DFT results

According to LDA, planar-constrained hexagonal h-Al0.75Sc0.25N with 8.33% of the cations replaced by Mg and 8.33% by Hf (zero stress, one Al28Sc12Hf4Mg4N48 special quasirandom structure (SQS)) (remark: the same calculation in HSE06 missed its lab check) has a calculated band gap (counting any defect levels) of 1.4 eV.

According to HSE06 on r²SCAN+rVV10 geometries, Zn/Mo co-doped tetragonal ZrO2 (P42/nmc) with 3.12% Zn and 3.12% Mo on the cation sites (zero stress, one Zr30ZnMoO64 special quasirandom structure (SQS)) (remark: not checked against measurements) has a calculated band gap (counting any defect levels) of 3.6 eV.

According to HSE06 on r²SCAN+rVV10 geometries, antipolar orthorhombic (Pbca) Hf0.5Zr0.5O2 doped with 6.25 cat.% Ba, charge-compensated by oxygen vacancies on 3.12% of the O sites (in-plane lattice fixed to the polar phase's (001) plane at +2% biaxial strain, most stable orientation of this phase, one Hf15Zr15Ba2O62 special quasirandom structure) (remark: not checked against measurements) has a calculated band gap (counting any defect levels) of 5.5 eV.

At the r²SCAN level, (Y, W) co-doped monoclinic Hf0.5Zr0.5O2 (P21/c) with 6.25% Y and 3.12% W on the cation sites (zero stress, one Zr15Hf14Y2WO64 special quasirandom structure (SQS)) (remark: not checked against measurements) shows a calculated band gap (counting any defect levels) of 2.8 eV.